First-principles data

a free-standing (110) film of 8 cation layers cut from polar orthorhombic (Pca21) ZrO2 (polar axis c, with 2 H2O taken up on each face per 37 Å² cell) was studied in PBEsol on r2SCAN+rVV10 geometries (remark: not checked against measurements), where its energy relative to the bulk monoclinic (P21/c) phase and free H2O at 0 K equals 72.8 meV per cation and its energy of the crystal that it was cut from relative to the bulk monoclinic (P21/c) phase equals 52.3 meV per cation.
a vacuum-separated Hf0.5Zr0.5O2 (100) slab containing 6 cation layers and constructed from the monoclinic structure (space group P21/c) (Hf and Zr on alternating planes, each surface covered with 2 H2O per 27 Å² cell) was studied in one-shot HSE06 on r2SCAN+rVV10 orbitals and geometries (remark: not checked against measurements), where its energy relative to the bulk monoclinic (P21/c) phase and free H2O at 0 K equals -5.4 meV per cation.
an unsupported 8-cation-layer HfO2 (112) slab cleaved from the tetragonal P42/nmc phase (Miller indices referred to a 3.6 × 3.6 × 5.2 Å cell, 3 H2O adsorbed per 36 Å² surface cell on each side) was studied in r2SCAN+rVV10 (remark: not checked against measurements; it may have no barrier to the lower form; only metastable), where its energy relative to the bulk monoclinic (P21/c) phase and free H2O at 0 K equals 90.2 meV per cation and its energy above the lowest structure found for this film equals 135 meV per cation.